First-principles data

1. pristine p(2×2)-reconstructed Si(100) with buckled dimers, O atom (bonded to S, and to Si of the surface) of intact adsorbed SOCl2, coverage 0.85 per nm²: r2SCAN+rVV10 (remark: at best metastable, as a reacted form is lower; a bond of the surface opens) bond length O-S 1.62 Å, bond length O-Si (to the surface) 1.75 Å, height above the adsorbate-free surface's top heavy atom 0.7 Å